Crystal, System, Functional, Remark, "Isotropic HFCC (33S) of the atom with the largest spin population, charge state +1 [MHz]"
S on O's site near the interface of amorphous Al2O3 on monolayer MoS2, "3.6 Å into the amorphous Al2O3 from interface 1, at a site bonded to 3 Al", HSE06+D3(BJ), one site in one model; this method missed its lab check, 29.4